Calculated properties

| crystal | space group | system | functional | remark | result | experiment |
|---|---|---|---|---|---|---|
| Ca2Cu2Ga | Immm | (100) surface, 4.2 Å film | HSE06 | - | work function 2.83 eV | - |
| SnSSe | C2/c, no. 15 | 2D slab, 3 layers | HSE06+D3 | - | cleavage energy 0.22 J/m² | - |
| Al2GaTi3(100) | C2/m, no. 12 | 16.9 Å film | PBEsol | - | density of states within about 0.2 eV of the Fermi level 1.022 states/eV per atom | - |
| MnCuSrTe3(010) | P2_1/m, no. 11 | 8.3 Å film | optPBE-vdW | - | net moment 0.67 μB per atom | - |
| SnTeS4 | - | neutral Sn vacancy in a sheet, 36-atom cell, from the pure elements | rev-vdW-DF2 | doubtful: it includes the strain energy of another functional's geometry | defect formation energy 4.97 eV | - |
| Sn2Pb3Se4Te | R3m, no. 160 | - | r2SCAN | - | volume 29.7 Å³ per atom | - |
| GaTa2C MAX phase | P6_3/mmc, no. 194 | La-for-Ta substitution, 1 in 16 | HSE06 | - | substitution energy 2.68 eV | - |
| Cd5Hg2Te7 | Cm | neutral Hg-on-Te antisite (site 6 of 7), 42-atom cell, from the pure elements | HSE06 | doubtful: it includes the strain energy of another functional's geometry | defect formation energy 3.36 eV | - |
| Al4GaP4As(010) | Cm, no. 8 | 7.8 Å film | PBEsol | - | theoretical smallest direct gap 1.425 eV | - |
| Ni2PdTi2(100) | P4/mbm, no. 127 | 6.7 Å film | AM05 | - | work function 3.42 eV | - |
| SnNiSc(100) | Pnma, no. 62 | 13.2 Å film | HSE06 | - | density of states within about 0.2 eV of the Fermi level 0.300 states/eV per atom | - |
| SnTl2Te5 | Fmmm, no. 69 | Bi-for-Te substitution (4-fold site), 1 in 20 | HSE06 | - | theoretical gap between filled and empty levels 0.000 eV | - |
| CdBaOPo | P6_3mc, no. 186 | neutral Po vacancy, 32-atom cell | r2SCANh | - | theoretical widest gap near the Fermi level 0.955 eV; theoretical gap between filled and empty levels 0.955 eV | - |
| GaInCu6 | P-6m2, no. 187 | neutral Cu vacancy (site 1 of 2), 24-atom cell | HISS | - | density of states within about 0.4 eV of the Fermi level 0.250 states/eV per atom | - |
| FeB2 | - | (10-10) film, about 10 Å thick, with Co for the outermost Fe | LDA | - | density of states within about 0.2 eV of the Fermi level 0.486 states/eV per atom | - |
| CuAu-ordered CuInS2 | P-4m2 | - | PBE0 | - | theoretical widest gap near the Fermi level 1.882 eV; theoretical gap between filled and empty levels 1.882 eV | CuInS2 (chalcopyrite): band gap = 1.5 eV (direct, rounded value) |
| La5NS4(11-20) | R-3m, no. 166 | 4.0 Å film | HISS | doubtful: it includes the strain energy of another functional's geometry | surface energy 1.00 J/m² | - |
| In2Ti8C3N3 | P-3m1, no. 164 | - | HSE06 | - | bulk modulus 197 GPa | - |
| ilmenite magnesium titanate | - | Ag-for-Mg substitution, 1 in 8 | r2SCAN+D3(BJ) | - | substitution energy 7.04 eV | - |
| CrI3 | P-31m | neutral Cr vacancy, 24-atom cell, Cr-rich | MS1 | doubtful: it includes the strain energy of another functional's geometry | defect formation energy 4.33 eV | - |
| dicalcium cuprate (Ca2CuO3) | Immm, no. 71 | Zr-for-Ca substitution, 1 in 10 | HISS | - | density of states within about 0.4 eV of the Fermi level 0.151 states/eV per atom | - |
| CuNiSr2 | - | (10-10)-oriented slab, about 7 Å thick (on the ordered crystal's own axes), with Ag for the outermost Cu | SCAN+rVV10 | doubtful | density of states within about 0.2 eV of the Fermi level 0.689 states/eV per atom | - |
| Nb4C2SiGe(11-20) | P-6m2, no. 187 | 4.8 Å film | HISS | doubtful: it includes the strain energy of another functional's geometry | surface energy 2.54 J/m² | - |
| CsAg3Br6 | P1 | neutral Ag interstitial, 30-atom cell | HSE06 | doubtful: a missing or small moment may come from starting with too little spin, or none | theoretical gap between filled and empty levels 0.000 eV | - |
| Al3InAs3Sb | R3m, no. 160 | - | PET-OMAD-S (machine-learned potential) | - | lowest optical phonon at the zone centre (negative if imaginary) 40.24 cm⁻¹ | - |
| NbTa11Se48I4 | P2, no. 3 | - | PBEsol | - | bulk modulus 23 GPa | - |
| AlFeMn2 | Fm-3m, no. 225 | - | mBEEF | not the ground state | net moment 1.91 μB per atom | - |
| Au3Pd4(010) | Immm, no. 71 | 9.9 Å film | BEEF-vdW | doubtful: it includes the strain energy of another functional's geometry | surface energy 1.27 J/m² | - |
| Mo3W2S2Se8 | - | vanadium-for-Mo substitution (site 3 of 3) in a sheet, 1 in 6 | PBEsol | - | theoretical widest gap near the Fermi level 1.478 eV; theoretical gap between filled and empty levels 0.000 eV | - |
| InScYN3 | P2/m, no. 10 | neutral antisite In on the Y sublattice, 24-atom cell | HSE06 | - | theoretical widest gap near the Fermi level 2.487 eV; theoretical gap between filled and empty levels 2.487 eV | - |
| BaAgO2 | P4/mmm | - | r2SCAN | - | density of states within about 0.4 eV of the Fermi level 0.171 states/eV per atom | - |
| famatinite Cu3SbS4 | I-42m | Ag substituting for Sb, 1 in 4 | LDA | - | density of states within about 0.4 eV of the Fermi level 0.420 states/eV per atom | - |